Q: What does RPBE give for orthorhombic ScZr$_{2}$N$_{3}$ (space group Immm, no. 71)?
A: The RPBE-calculated hydrogen adsorption energy ΔE_H* is 0.002 eV.

Task: estimate the RPBE result for tetragonal Mg$_{2}$FeIr$_{5}$B$_{2}$(110) (space group P4/mbm, no. 127).
Answer: RPBE-calculated hydrogen adsorption energy ΔE_H* -0.76 eV, RPBE-calculated oxygen adsorption energy ΔE_O* -0.42 eV and difference in energy of adsorption (H minus O) at the GGA-RPBE level -0.33 eV

Q: What does RPBE give for the (010) surface of VMnB3 (space group Cmcm)?
A: The RPBE-calculated hydrogen adsorption energy ΔE_H* is 0.02 eV, the *OH adsorption energy ΔE from RPBE is -0.14 eV and the RPBE adsorption energy of H relative to that of OH is 0.15 eV.

Q: What does RPBE give for tetragonal ZrTaN(001) (space group P4/nmm, no. 129)?
A: The RPBE-calculated hydrogen adsorption energy ΔE_H* is 0.27 eV, the RPBE-calculated nitrogen adsorption energy ΔE_N* is 1.07 eV and the difference in energy of adsorption (H minus N) at the GGA-RPBE level is -0.803 eV.

Q: What does RPBE give for cubic Fe$_{13}$Ge$_{3}$(110) (space group Pm-3m, no. 221) (slab: large)?
A: The RPBE-calculated hydrogen adsorption energy ΔE_H* is -0.68 eV, the RPBE-calculated nitrogen adsorption energy ΔE_N* is -1.01 eV and the difference in energy of adsorption (H minus N) at the GGA-RPBE level is 0.331 eV.

Q: What does RPBE give for orthorhombic NbW$_{2}$MoB$_{4}$(211) (space group Amm2, no. 38)?
A: The RPBE-calculated hydrogen adsorption energy ΔE_H* is -0.26 eV, the RPBE-calculated nitrogen adsorption energy ΔE_N* is -1.19 eV and the difference in energy of adsorption (H minus N) at the GGA-RPBE level is 0.926 eV.

Q: What does RPBE give for hexagonal Nb$_{3}$GaC$_{2}$(10-10) (space group P6$_{3}$/mmc, no. 194)?
A: The RPBE-calculated hydrogen adsorption energy ΔE_H* is -0.26 eV, the *CO adsorption energy ΔE from RPBE is -1.16 eV and the RPBE adsorption energy of H relative to that of CO is 0.90 eV.

Q: What does RPBE give for the (112) surface of GdCoIn5 (space group P4/mmm)?
A: The RPBE-calculated hydrogen adsorption energy ΔE_H* is -0.32 eV.

Q: What does RPBE give for orthorhombic Mn$_{5}$B$_{6}$(010) (space group Cmmm, no. 65) (slab: large)?
A: The RPBE-calculated hydrogen adsorption energy ΔE_H* is -0.03 eV, the *CH$_{3}$ adsorption energy ΔE from RPBE is 0.84 eV and the RPBE adsorption energy of H relative to that of CH$_{3}$ is -0.86 eV.

Task: estimate the RPBE result for orthorhombic Sc$_{3}$SiSe$_{2}$ (space group Immm, no. 71).
Answer: RPBE-calculated hydrogen adsorption energy ΔE_H* 0.11 eV and *NH$_{2}$ adsorption energy ΔE from RPBE -0.04 eV

Task: estimate the RPBE result for Rh2In5 (space group C2/m).
Answer: RPBE-calculated hydrogen adsorption energy ΔE_H* -0.20 eV

Q: What does RPBE give for L12 TaCo$_{3}$(111)?
A: The RPBE-calculated hydrogen adsorption energy ΔE_H* is -0.77 eV, the RPBE-calculated sulfur adsorption energy ΔE_S* is -2.682 eV and the difference in energy of adsorption (H minus S) at the GGA-RPBE level is 1.91 eV.